{"compound": "WPtAu", "space_group": "P4/nmm", "method": "EAM (force field)", "remark": "doubtful: it relaxed to a cell whose proportions differ from the given one's by over 8%", "B0 [GPa]": 162}
{"compound": "SrCaSc4O8", "space_group": "F-43m", "system": "+1.5% equibiaxial strain in (110)", "method": "rigid-ion Morse (force field)", "remark": "without LO-TO splitting", "highest-frequency Γ mode without LO–TO splitting [cm-1]": 777}
{"compound": "ZrTaAlC", "space_group": "P63mc", "method": "r²SCAN+SOC", "formation energy [eV atom⁻¹]": -0.7}
{"compound": "Si2CGe", "space_group": "P-4m2", "method": "GFN1-xTB (tight binding)", "lowest zone-centre optic mode frequency (negative when imaginary) [cm-1]": 84.54}